{"compound": "KAgBeCl4", "space_group": "P21/m", "method": "HSE06", "calculated bandgap energy [eV]": 5.11}
{"compound": "CsNa2BiBr6", "space_group": "R3", "method": "HSE06", "calculated bandgap energy [eV]": 4.39}
{"compound": "Y3Zn3Sn2", "space_group": "Cmcm", "method": "r2SCAN", "calculated bandgap energy [eV]": 0.00}
{"compound": "Na3Ca3AlSb4", "space_group": "P63mc", "method": "HSE06", "calculated bandgap energy [eV]": 1.00}
{"compound": "CsV4Se8O24Cl", "space_group": "I4", "method": "HSE06", "calculated bandgap energy [eV]": 3.33}
{"compound": "Rb6NbP4", "space_group": "P63mc", "method": "HSE06", "calculated bandgap energy [eV]": 0.00}
{"compound": "In2GeF6", "space_group": "P-3m1", "method": "HSE06", "calculated bandgap energy [eV]": 4.51}
{"compound": "Tm5V2O12", "space_group": "C2/m", "method": "HSE06", "remark": "4f levels left out", "calculated bandgap energy [eV]": 1.95}
{"compound": "Ba2FeIr3O12", "space_group": "R-3m", "method": "HSE06", "calculated bandgap energy [eV]": 0.41}
{"compound": "ordered Zr0.25Ti0.75Ni3", "space_group": "P4/mmm", "method": "r2SCAN", "calculated bandgap energy [eV]": 0.00}
{"compound": "SnGeAsP", "space_group": "P3m1", "method": "HSE06", "calculated bandgap energy [eV]": 0.12}
{"compound": "(H3O)Cr(H5O2)F5·2H2O", "space_group": "Pc", "method": "HSE06", "calculated bandgap energy [eV]": 5.50}